Ag3Ni in Pmmm
functional: PBEsol
density of states within about 0.2 eV of the Fermi energy: 0.527 states/eV per atom
⟨v_F⟩: 4.835 10⁵ m/s
Voigt–Reuss–Hill shear modulus: 34.11 GPa
isotropic Young's modulus in the Voigt–Reuss–Hill (VRH) scheme: 94.51 GPa
ν_H: 0.385
isotropic aggregate V_P: 4.167 km s⁻¹

Al2NiMo in Fm-3m
functional: LDA
density of states within about 0.2 eV of the Fermi energy: 0.856 states/eV per atom
⟨v_F⟩: 4.013 10⁵ m/s